{"formula": "β-Si3N4", "sg": "P63/m", "case": "Mn on Si's site, charge -1, spin 2, about Cs symmetry, nucleus: N with 2 Si at 1.67 Å and 1 Mn at 1.93 Å, 1.93 Å from the atom with the most spin, mean of 2 alike", "xc": "HSE06", "net p spin on the atom (in its PAW sphere) [electrons]": 0.025}
{"formula": "one Ag atom on free-standing pristine monolayer WSe2 in the 1H phase, under 6% biaxial tension", "xc": "rev-vdW-DF2 on r²SCAN+rVV10 geometries", "remark": "the same calculation in r2SCAN+rVV10 missed its lab check; may not be converged", "binding energy (at its deepest site, against the free atom, positive if bound) [eV]": 0.47, "energy relative to the free atom (at the transition state for passing through) [eV]": 1.30}